Task: estimate the PET-OMat-S (machine-learned potential) result for a (110) slab of Hf3 Zn2 in P4/mmm (9.1 Å film).
Answer: E_surf 1.6 J/m^2

Task: estimate the DFT-HSE06 result for the (010) surface of Ba2N2At in C2/c (8.8 Å film) (remark: doubtful: it includes the strain energy of another functional's geometry).
Answer: E_surf 0.3 J/m^2